Calculated properties

formula; symmetry; measured; theory; result
In2AlAs3; No. 20; -; r2SCAN+rVV10; "volumetric mass density 5.10 g/cc; decomposition energy (negative if stable) 4 meV per atom; E_coh 3.48 eV/atom"
AlB2-type TiB2; No. 191; density 4.5 g/cm³ (whisker); revTPSS; "volumetric mass density 4.58 g/cc; DOS at EF 0.12 per eV per atom"
Ba4AgHgGeSb; No. 123; -; DFT-r2SCAN; "volumetric mass density 6.19 g/cc; decomposition energy (negative if stable) 58 meV per atom; E_coh 2.98 eV/atom; DOS at EF 0.05 per eV per atom"
K2W2O7; P21212; -; DFT-r2SCAN; "volumetric mass density 5.78 g/cc; E_coh 5.80 eV/atom"